| compound | space group | case | theory | remark | result |
|---|---|---|---|---|---|
| CaPS3 | C2/m | sheet, 1 layer | MS-B86bl | - | CBM depth below vacuum 3.86 eV |
| MgTi4N5 | Immm, no. 71 | neutral V(N) center (site 2 of 3), vs. pure elements, 50 atoms/cell | PET-OMAD-S (machine-learned potential) | - | E_f 3.13 eV |
| Ta2RuSi2 | C2/m, no. 12 | - | HSE06 | doubtful: it includes the strain energy of another functional's geometry | ΔE_f -0.69 eV per atom |
| SiGeC2 | P-4m2, no. 115 | - | r2SCAN+D3(BJ)-ATM | - | computed energy gap 1.76 eV |
| Cd7HgS4Se4 | P1 | neutral S vacancy (site 2 of 4), 32-atom cell, from the pure elements | PET-MAD-S 1.6 (machine-learned potential) | - | E_f 2.17 eV |
| Zr2Ni4ZnAl | P-3m1, no. 164 | (10-10) facet, 14.1-Å-thick slab | HSE06 | doubtful: it includes the strain energy of another functional's geometry | surface formation energy 2.33 J/m^2 |
| InNbO4 | P2/c, no. 13 | Re(Nb) center, 1 of 4 replaced | BLYP | doubtful: it includes the strain energy of another functional's geometry | substitution energy E_sub 4.83 eV |
| V3Ru | Cmcm, no. 63 | (001) facet, 8.4-Å-thick slab | HSE06 | - | computed energy gap 0.00 eV |
| Ge2Si3 | I41, no. 80 | - | PBEsol | - | computed largest spacing between adjacent energy levels near the Fermi level 0.420 eV; computed occupied-unoccupied gap 0.420 eV |
| Ta3Nb2V2N7 | P3m1, no. 156 | Bi(Ta) center (site 3 of 3), Bi doping level: 8.33% | HSE06 | - | computed occupied-unoccupied gap 0.058 eV |
| Sc2IrAg | P4/mmm, no. 123 | Pb(Ag) center, 1 of 8 replaced | PBEsol | - | density of states within about 0.4 eV of the Fermi energy 0.605 states/eV per atom |
| YAu6Al | C2/m, no. 12 | neutral V(Al) center, 32-atom supercell | HSE06 | - | density of states within about 0.4 eV of the Fermi energy 0.283 states/eV per atom |
| CoAl3 | P63/mmc, no. 194 | - | r2SCAN+rVV10 | - | density of states within about 0.2 eV of the Fermi energy 0.175 states/eV per atom |
| CoFCl | P21/m | sheet, 2 layers | rVV10 | - | magnetization M 1.00 Bohr magnetons per atom |
| FeCoTe4 | P2/m | - | r2SCAN+rVV10 | - | volume 23.6 Å3/atom |
| alpha-WP2 | - | - | HSE06 | - | density of states within about 0.2 eV of the Fermi energy 0.189 states/eV per atom |
| Ca2AgN | Cmcm, no. 63 | (001) facet, 9.8-Å-thick slab | HSE06 | doubtful: it includes the strain energy of another functional's geometry | surface formation energy 0.59 J/m^2 |
| NiAl3 | Pnma | Cd substituting for Al (3-fold site), 1 in 24 | r2SCAN+SOC | doubtful: it includes the strain energy of another functional's geometry | substitution energy E_sub 1.09 eV |
| Zr2SeTe3 | P-3m1, no. 164 | - | r2SCAN+D3(BJ) | - | volume 29.7 Å3/atom |
| Ba4PdP2 | I-42d, no. 122 | Cu(Pd) center, 1 of 4 replaced | LDA | doubtful: it includes the strain energy of another functional's geometry | substitution energy E_sub 1.15 eV |
| Ta2Mo9 | P-1 | - | HSE06 | - | density of states within about 0.4 eV of the Fermi energy 0.385 states/eV per atom |
| In4AlAs2Sb3 | Imm2, no. 44 | - | PET-MAD-S 1.6 (machine-learned potential) | without LO-TO splitting | highest optical phonon frequency at Γ 321 1/cm |
| Hf2Mn3Ga | P63/mmc, no. 194 | (10-10) facet, 12.7-Å-thick slab | r2SCAN | - | density of states within about 0.2 eV of the Fermi energy 0.798 states/eV per atom; spin polarization near the Fermi level -32.61 %; maximum local spin moment 4.019 μ_B |
| Zr10CrSb4As | C2, no. 5 | neutral Sb(i) center, vs. pure elements, 32 atoms/cell | HSE06 | doubtful: it includes the strain energy of another functional's geometry | E_f 1.96 eV |